Simulation summary

compound; symmetry; theory; calculated band gap [eV]
AlB3As4; No. 44; HSE06@PBE; 0.88